[r2SCAN] Cr-Al compound CrAl₇ [Fm3̄m, cubic]: cell parameter a = 7.926 Å
[PET-MAD-S 1.6 (machine-learned potential)] LaRh4In6 [I-42m]: formation enthalpy = -0.53 eV/atom
[r2SCAN] LaCoPoO6 [P312]: Voigt–Reuss–Hill shear modulus = 55.99 GPa, Young's modulus E in the Hill approximation = 148.7 GPa, stiffness matrix element C11 = 248.9 GPa, stiffness matrix element C12 = 124.2 GPa, stiffness matrix element C13 = 98.33 GPa
[r2SCAN] zirconium niobium nitride (ZrNb₂N) [P4/nmm, tetragonal], (100) facet, t_film = 9.8 Å: γ_surf = 2.41 J/m2